First-principles data

With AM05, we obtain for a neutral antimony antisite on the tellurium site in tetragonal LaSbTe (P4/nmm, no. 129) (24-atom cell, from the pure elements) (remark: doubtful: it includes the strain energy of another functional's geometry) an E_f of 1.7 eV.

Calculations on neutral carbon at an interstitial site in hexagonal close-packed Pd (36-atom cell, from the pure elements) with DFT (PBEsol) yield an E_f of 0.3 eV.

With PBE+D3, we obtain for a neutral Ga vacancy in Ga2AlAs3 (Imm2) (30-atom cell, from the pure elements) (remark: doubtful: it includes the strain energy of another functional's geometry) an E_f of 3.4 eV.

Calculations on a neutral copper antisite on the titanium site in trigonal TiCuAl (P3m1, no. 156) (27-atom cell, from the pure elements) with SevenNet-l3i5 (machine-learned potential) yield an E_f of 0.2 eV.

Calculations on a neutral S interstitial in Pb7S2Te5 (C2/m) (42-atom cell, from the pure elements) with r2SCAN meta-GGA (remark: doubtful: it includes the strain energy of another functional's geometry) yield an E_f of 1.4 eV.

With PBE+D3, we obtain for a neutral aluminum antisite on the gallium site (next to 4 As) in triclinic Ga2Al3As3Sb2 (P1, no. 1) (30-atom cell, from the pure elements) (remark: doubtful: it includes the strain energy of another functional's geometry) an E_f of -0.3 eV.

With r2SCAN meta-GGA, we obtain for a neutral tin monovacancy (next to 3 S and 3 Se) in trigonal Sn3SSeTe (P3m1, no. 156) (24-atom cell, from the pure elements) an E_f of 0.4 eV.

Calculations on a neutral Ta vacancy (site 1 of 2) in Ta2NbVN4 (Cm) (24-atom cell, from the pure elements) with r2SCAN meta-GGA (remark: doubtful: it includes the strain energy of another functional's geometry) yield an E_f of 3.6 eV.